Computed values

LDA on r2SCAN+rVV10 geometries run on unsupported (111) nanosheet comprising 5 cationic layers of orthorhombic Pca21-HfO2, polar axis c, with 1 NH3 taken up on each face per 45 Å² cell (remark: not checked against measurements; includes the effect of the field from its faces' net charge) finished: excess energy per surface area (mean of both faces, relative to the crystal and free NH3 at 0 K) = 1.038 J/m², energy relative to the bulk monoclinic (P21/c) phase and free NH3 at 0 K = 339.7 meV per cation, energy change from the bare film (per NH3 taken up, negative if favorable) = -1.767 eV
PBEsol on r2SCAN+rVV10 geometries run on t-Hf0.5Zr0.5O2 (110) slab in vacuum (P42/nmc, 3 cation layers), indexed on a 3.6 × 3.6 × 5.2 Å cell, Hf and Zr in alternate planes, bare (remark: not checked against measurements; the film left that phase as it relaxed, and what it became depends on the search) finished: excess energy per surface area (mean of both faces, relative to the crystal) = 1.329 J/m², energy relative to the bulk monoclinic (P21/c) phase = 832.1 meV per cation, magnitude of the difference between its faces' vacuum levels = 0.01 eV
PBEsol on r2SCAN+rVV10 geometries run on t-ZrO2 (110) slab in vacuum (P42/nmc, 2 cation layers), indexed on a 3.6 × 3.6 × 5.2 Å cell, with 2 × (O replaced by 2 F) on each face per 26 Å² cell (remark: not checked against measurements; the film left that phase as it relaxed, and what it became depends on the search) finished: excess energy per surface area (mean of both faces, relative to the crystal and free HF and H2O at 0 K) = -1.359 J/m², energy relative to the bulk monoclinic (P21/c) phase and free HF and H2O at 0 K = -1043.6 meV per cation, magnitude of the difference between its faces' vacuum levels = 0.00 eV